| formula | space group | functional | bulk modulus [GPa] |
|---|---|---|---|
| Sc2InAlO6 | R3 | r2SCAN | 197 |
| ScInYN3 | P-3m1 | PET-OMAD-S (machine-learned potential) | 174 |